LaIr4Ge6, film with its surfaces parallel to the (001) planes, ~9 Å thick, indexed on the ordered crystal's axes, outermost Ge replaced by Sn by r2SCAN meta-GGA → workfunction 4.6 eV